Simulation summary

## orthorhombic Pmc2₁ MgZnO$_2$ with W at 2.6×10²¹ cm⁻³ on 12.5% of Zn sites, ordered-alloy crystal, periodically repeated neutral dopant, fixed undoped r2SCAN cell, mirror-only (m) site, no spin–orbit coupling
TASK on r2SCAN geometries results
remark: not checked against measurements; the host is distorted throughout the cell; another form is close in energy, and other methods may prefer it; the valence band edge is ill-defined
⟨E⟩ − E$_{VBM}$ of the lowest majority-spin W d conduction-band level: 4.57 eV
bottom of the lowest W d level in the majority-spin channel of the conduction band, relative to the valence band maximum: 4.52 eV
top of the lowest W d level for majority spin inside the conduction band, VBM-referenced: 4.63 eV
occupation of the lowest conduction-band W d level in the majority spin channel: 0.0 %
W site-projected fraction of the lowest majority-channel W d-like CB state: 72 %